Computed values

We ran rev-vdW-DF2//r2SCAN+rVV10 on the removal of one surface atom as SiH4(g) on initially bare Si(111), with adatoms and rest atoms (2×2), after adsorbing 15.6 H per nm² (1.53 nm² cell) (remark: not checked against measurements; a rebuilt layer, which a real surface needn't reach; an upper bound) and found that its ΔE_rem (minimum over sites found, any ligands supplied by the surface) is 0.77 eV.